Hf9 Hg1 Sn2 [P4/mmm], partner: MgO(001), face: (1 0 0)
functional: r2SCAN
work of adhesion to MgO(001) (r2SCAN): 1.94 J/m²

Hf2Si [I4/mcm], partner: MgO(001)
functional: r2SCAN
work of adhesion to MgO(001) (r2SCAN): 1.31 J/m²
Wad/W_coh on MgO(001) (r2SCAN): 0.27

Bi3 Sc6 Sr1 [P4mm], partner: MgO(001)
functional: r2SCAN
work of adhesion to MgO(001) (r2SCAN): 1.69 J/m²

Al3 Hf1 Y1 Zr7 [P2₁/m]
functional: r2SCAN
work of adhesion to MgO(001) (r2SCAN): 1.09 J/m²

TaRu4Al3 [Im-3m], partner: MgO(001)
functional: r2SCAN
work of adhesion to MgO(001) (r2SCAN): 2.03 J/m²
Wad/W_coh on MgO(001) (r2SCAN): 0.32

TaRe2Si [Fm-3m], partner: MgO(001)
functional: r2SCAN
work of adhesion to MgO(001) (r2SCAN): 1.78 J/m²

Cd1 Hf7 Sn2 Ti2 [P4/mmm], partner: MgO(001)
functional: r2SCAN
work of adhesion to MgO(001) (r2SCAN): 1.89 J/m²

Cd1 Hf9 Sn2 [P4/mmm], partner: MgO(001)
functional: r2SCAN
work of adhesion to MgO(001) (r2SCAN): 1.95 J/m²

C3 Hf2 N1 Ti2 [R3m], partner: MgO(001)
functional: r2SCAN
work of adhesion to MgO(001) (r2SCAN): 1.97 J/m²

Sc3Bi [Pm-3m], partner: MgO(001)
functional: r2SCAN
work of adhesion to MgO(001) (r2SCAN): 0.84 J/m²

Be1 La1 O1 Pt1 [P4/nmm], partner: MgO(001)
functional: r2SCAN
work of adhesion to MgO(001) (r2SCAN): 1.32 J/m²
Wad/W_coh on MgO(001) (r2SCAN): 0.61

ScZr2Bi [P4/mmm], partner: MgO(001)
functional: r2SCAN
work of adhesion to MgO(001) (r2SCAN): 1.98 J/m²

B6 Ta5 [Cmmm], partner: MgO(001)
functional: r2SCAN
work of adhesion to MgO(001) (r2SCAN): 0.26 J/m²

Nb2Be [I4/mcm], partner: MgO(001)
functional: r2SCAN
work of adhesion to MgO(001) (r2SCAN): 1.41 J/m²
Wad/W_coh on MgO(001) (r2SCAN): 0.25

La2 O1 Ru2 Si2 [P4̄m2], partner: MgO(001)
functional: r2SCAN
work of adhesion to MgO(001) (r2SCAN): 0.55 J/m²
Wad/W_coh on MgO(001) (r2SCAN): 0.65

N1 Ta3 [C2/m], partner: MgO(001)
functional: r2SCAN
work of adhesion to MgO(001) (r2SCAN): 1.66 J/m²
Wad/W_coh on MgO(001) (r2SCAN): 0.25

Bi4 Ni3 Sc6 [P4̄m2], partner: MgO(001)
functional: r2SCAN
work of adhesion to MgO(001) (r2SCAN): 1.66 J/m²

Al3 Os4 Ta1 [Im3̄m], partner: MgO(001)
functional: r2SCAN
work of adhesion to MgO(001) (r2SCAN): 2.02 J/m²